First-principles data

According to transition-state theory on optB88-vdW//r2SCAN+rVV10, triisobutylaluminium adsorbed on amorphous SiO2 with 4.1 OH per 100 Å² of surface (1.45 nm² cell, gas at 10 Pa) (remark: not checked against measurements; one patch of a glass that a learned potential made; the slab has a lower form) has a log10 of the equilibrium fractional coverage by the intact molecule at 250 °C, ignoring reactions of -0.3.